{"compound": "a parallel bilayer of GaSe-type GaTe midway between AbbA BccB and AbbA CaaC stacking", "system": "sites lettered from the bottom, anions in capitals", "method": "LDA", "remark": "not checked against measurements", "ΔE_stack w.r.t. AbbA BccB [meV per unit cell]": 22.21, "vertical distance between the nearest atomic planes of adjacent layers [Å]": 3.460}
{"compound": "bilayer of GaSe-type GaInS2 (S-Ga-In-S from the bottom) on GaSe midway between AbbA BccB and AbbA CaaC stacking", "system": "site order bottom to top, uppercase = anion, coherently strained layers", "method": "r2SCAN+rVV10", "remark": "not checked against measurements", "ΔE_stack w.r.t. AbbA BccB [meV per unit cell]": 15.44, "vertical distance between the nearest atomic planes of adjacent layers [Å]": 3.342, "electrostatic potential step Δφ across the slab (vacuum above minus below) [mV]": -388.1}
{"compound": "parallel bilayer of GaSe-type AlTe in AbbA AbbA stacking", "system": "stacking written from the bottom layer up, anion sites capitalized", "method": "r2SCAN+rVV10", "remark": "not checked against measurements", "ΔE_stack w.r.t. AbbA BccB [meV per unit cell]": 74.58, "vertical distance between the nearest atomic planes of adjacent layers [Å]": 4.355}
{"compound": "bilayer of GaSe-type In2SeTe (Se-In-In-Te from the bottom) on GaSe-type In2SeTe (Te-In-In-Se from the bottom) in AbbA AbbA stacking", "system": "stacking written from the bottom layer up, anion sites capitalized", "method": "optB86b-vdW", "remark": "not checked against measurements; sensitive to the choice of valence shells", "ΔE_stack w.r.t. AbbA BccB [meV per unit cell]": 113.03, "vertical distance between the nearest atomic planes of adjacent layers [Å]": 3.807}
{"compound": "bilayer of GaSe-type GaInTe2 (Te-Ga-In-Te from the bottom) on GaSe-type GaInTe2 (Te-In-Ga-Te from the bottom) midway between AbbA BccB and AbbA CaaC stacking", "system": "stacking written from the bottom layer up, anion sites capitalized", "method": "optB86b-vdW", "remark": "not checked against measurements; sensitive to the choice of valence shells", "ΔE_stack w.r.t. AbbA BccB [meV per unit cell]": 24.20, "vertical distance between the nearest atomic planes of adjacent layers [Å]": 3.488}
{"compound": "GaS/GaS bilayer at 0° twist with its top layer translated halfway from AbbA BccB to AbbA CaaC registry", "system": "biaxial strain ε = +2%, site order: bottom to top, uppercase = anion", "method": "LDA", "remark": "not checked against measurements", "ΔE_stack w.r.t. AbbA BccB [meV per unit cell]": 15.43, "vertical distance between the nearest atomic planes of adjacent layers [Å]": 3.123}